DFT results

Sr5Al2As6 in Pbam, (110) surface, ending in half a plane of Sr over Al, from the bulk band edges; r2SCAN+rVV10; valence band maximum below the vacuum level 3.3 eV